Calculated properties

At the SCAN level, tetragonal GeTiO₃ (No. 99) (at 16 GPa) shows a directionally averaged hole effective mass (harmonic mean) of 0.537 m_e.

At the TASK level, orthorhombic Ca₃PSb (No. 59) shows a directionally averaged hole effective mass (harmonic mean) of 0.572 m_e and a median photon energy of the optical transitions of 4.636 eV.

At the HSE06 hybrid DFT level, monoclinic KNiSbBr₂Cl₄ (No. 5) shows a directionally averaged hole effective mass (harmonic mean) of 3.232 m_e and a largest single-site spin moment (m_max) of 1.700 μB.

At the r2SCAN meta-GGA level, Hf4Ni4TlInSb2 (I-4) (on the lattice of Hf4Pt4TlInSb2) shows a directionally averaged hole effective mass (harmonic mean) of 0.486 m_e.

At the DFT (PBEsol) level, ZnAg2Mn2O6 (R-3) shows a directionally averaged hole effective mass (harmonic mean) of 1.685 m_e and a largest single-site spin moment (m_max) of 2.762 μB.

At the DFT-LDA level, triclinic FeTeCl₇ (No. 1) (at 4 GPa) (remark: doubtful) shows a directionally averaged hole effective mass (harmonic mean) of 3.233 m_e.

At the DFT-LDA level, monoclinic AuCl₃ (No. 14) (remark: doubtful) shows a directionally averaged hole effective mass (harmonic mean) of 3.110 m_e.

According to EV93, SiC (P3m1) (+2% uniaxial strain along [1-100]) has a directionally averaged hole effective mass (harmonic mean) of 0.659 m_e and a median photon energy of the optical transitions of 7.495 eV. Experiment gives unstrained SiC (4H, P63mc) a hole mass of 1 m_e (density-of-states).

According to rVV10, monoclinic C₆H₂F₄O₂ (No. 14) (at 2 GPa) (remark: doubtful) has a directionally averaged hole effective mass (harmonic mean) of 6.365 m_e.

At the vdW-DF-cx level, tetragonal SbOBr (No. 129) ((001)-plane biaxial strain: +1.5%) (remark: doubtful: it relaxed to a cell whose proportions differ from the given one's by over 8%) shows a directionally averaged hole effective mass (harmonic mean) of 0.763 m_e, a strain energy Es of 4.085 meV atom⁻¹ and an average in-plane normal stress (+ tensile, − compressive) of 2.161 GPa.

According to DFT (PBEsol), cubic Ba₃SnO₅ (No. 215) (remark: doubtful) has a directionally averaged hole effective mass (harmonic mean) of 1.034 m_e.

At the HSE06+D3 level, triclinic NO₂ (No. 2) (at 4.5 GPa) (remark: doubtful) shows a directionally averaged hole effective mass (harmonic mean) of 1.318 m_e.

According to rVV10, monoclinic FeNb₂S₆ (No. 8) (-1.6% [010] uniaxial strain) (remark: doubtful: two programs disagree under rVV10) has a directionally averaged hole effective mass (harmonic mean) of 2.651 m_e.

At the rVV10 level, CBr4 (I-42m) shows a directionally averaged hole effective mass (harmonic mean) of 1.343 m_e and a median photon energy of the optical transitions of 7.502 eV.

At the WC level, Li2HCl (R-3m) (+1% biaxial strain in the (0001) plane) shows a directionally averaged hole effective mass (harmonic mean) of 0.787 m_e, a strain energy Es of 0.653 meV atom⁻¹ and an average in-plane normal stress (+ tensile, − compressive) of 0.822 GPa.

At the SG4 level, GeSi5 (C222) (remark: doubtful: the gap is so narrow that the bands may be inverted) shows a directionally averaged hole effective mass (harmonic mean) of 0.204 m_e.